Q: What does PBEsol on HSE06 geometries give for a Si vacancy neighboring the F interstitial (V_Si–F_i) in 4H-SiC [P63mc, no. 186] (4H polytype, charge -1, spin 1, on the hexagonal site of Si, about Cs symmetry, nucleus: F with 1 C at 1.43 Å, part of the defect, 2.41 Å from the atom with the most spin)?
A: The site spin magnetisation (Voronoi-cell integration) is 0.095 electrons.

Q: What does PBEsol on HSE06 geometries give for Au on Si's site next to interstitial C in diamond cubic Si [Fd-3m] (charge -2, spin 1/2, about Cs symmetry, nucleus: Si with 4 Si at 2.34 to 2.36 Å, 3.23 Å from the atom with the most spin, mean of 2 alike) (remark: another electronic state than HSE06's)?
A: The site spin magnetisation (Voronoi-cell integration) is 0.003 electrons.